DFT results

| compound | system | method | remark | adsorbate-induced work function change [eV] | unsigned net spin moment of the adsorbate by Hirshfeld population analysis [μB] |
|---|---|---|---|---|---|
| SF6 adsorbate on the clean (0001) surface of titanium | molecular adsorption, coverage 0.84 nm⁻² | r²SCAN+rVV10 | the slab's magnetism is unchecked; the slab's magnetism is probably much exaggerated; at best metastable, as a reacted form is lower in r2SCAN+rVV10 | -0.11 | 0.11 |